With GGA-PBEsol, we obtain for GaAl4P4Sb (space group R3m) a mean atomic volume of 22 Å3/atom.